Calculated properties

| compound | symmetry | method | electronic density of states near the Fermi level (within about 0.2 eV) [states/eV per atom] |
|---|---|---|---|
| orthorhombic As1 In1 Pd2 | Pmn21, no. 31 | DFT (LDA) | 0.277 |